Simulation summary

lead bismuth oxide PbBi6O12 in R-3 by DFT (r2SCAN) -> ΔEf -1.10 eV per atom
CoTi2Se4 in C2/m by DFT (r2SCAN) -> ΔEf -1.09 eV per atom
calcium titanium oxide Ca6TiO8 in Fm-3m by r2SCAN+rVV10 -> ΔEf -3.34 eV per atom
intermetallic Fe5Pd7 in C2/m by DFT (r2SCAN) -> ΔEf -0.11 eV per atom
intermetallic Ba2Ag5Hg in Cmcm by r2SCAN+rVV10 -> ΔEf -0.24 eV per atom
MnSbSe2Cl in C2/m by DFT (r2SCAN) -> ΔEf -0.81 eV per atom
sodium copper scandium oxide NaCu6ScO8 in Pm-3 by r2SCAN+U -> ΔEf -1.35 eV per atom
SmInS3 in Pmc21 by r2SCAN+rVV10 -> ΔEf -1.59 eV per atom
intermetallic LuMg2Ir in Cmcm by DFT (r2SCAN) -> ΔEf -0.51 eV per atom
silver mercury tin sulfide Ag2HgSnS4 in Pmn21 by r2SCAN+rVV10 -> ΔEf -0.29 eV per atom
rubidium hafnium selenide RbHf2Se6 in Immm by r2SCAN+rVV10 -> ΔEf -1.31 eV per atom
La2PtGe in Amm2 by DFT (r2SCAN) -> ΔEf -1.11 eV per atom
LiMn3I8 in R-3m by r2SCAN+rVV10 -> ΔEf -0.82 eV per atom
ZnBeO2 in I-42d by r2SCANh -> ΔEf -2.29 eV per atom
erbium platinum silicide Er3Pt2Si3 in Cmcm by DFT (r2SCAN) -> ΔEf -1.22 eV per atom
MoSi2-type PdTi2 by r2SCAN+rVV10 -> ΔEf -0.45 eV per atom